DFT (r2SCAN) predicts that Y3Cd2Al7 (R-3m) has a formation energy of -0.40 eV/atom.

hybrid DFT (HSE06) predicts that PbMg4Se2Te3 (I-4m2) has a calculated direct band gap of 2.353 eV.

DFT (LDA) gives Ca2 F2 O1 (P-3m1) a lowest optical-branch frequency at the BZ center (negative for an imaginary mode) of 164.8 cm^-1, a mean electronic dielectric constant ε∞ of 2.950, a directionally averaged long-wavelength refractive index of 1.718 and an extraordinary minus ordinary refractive index of -0.062.

DFT (LDA) gives In3 Rh2 Ru1 (I4/mmm) (I4/mmm atomic arrangement with 67% mixed pairs) (remark: doubtful: the average over energy may be far from the value at the Fermi level itself, and can even change the other way) a N(E) within ~0.4 eV of EF of 0.353 states/eV per atom.

hybrid DFT (HSE06) gives Pb3 Po4 Sr1 (Pm-3m) a K0 of 38 GPa.

r2SCAN+D3(BJ) predicts that C4H11NO2 (P21/c) (pressure: 4.5 GPa) has a ΔV/V of -18.86 %.

r2SCAN+SOC predicts that A15 Cr3Rh ((001)-plane biaxial strain: -1%) has a calculated energy band gap of 0.00 eV. As measured, unstrained Cr3Rh (A15, Pm-3n) has a band gap of 0 eV (a metal, no gap).

DFT (PBEsol) predicts that Hg2 Mg1 Pb1 Te4 (I-42m) (remark: doubtful: the gap is so narrow that the bands may be inverted) has a harmonic mean of the directional hole effective masses of 0.538 mₑ.